DFT results

DFT (r2SCAN) gives D03-ordered triiron aluminide a near-Fermi-level density of states (DOS, window half-width ≈ 0.2 eV) of 0.945 states/eV per atom, a Fermi-surface average of v_F of 3.041 10⁵ m/s, a spin polarization P close to the Fermi level of -64.77 % and a maximum spin magnetic moment on a single atom of 2.666 μB. In experiments on it, the ordered moment is 1.46 μB (D03, for Fe, 298 K, A site, neutron diffraction).
hybrid DFT (HSE06) gives AlB2-type yttrium diboride a near-Fermi-level density of states (DOS, window half-width ≈ 0.2 eV) of 0.235 states/eV per atom and a Fermi-surface average of v_F of 7.400 10⁵ m/s.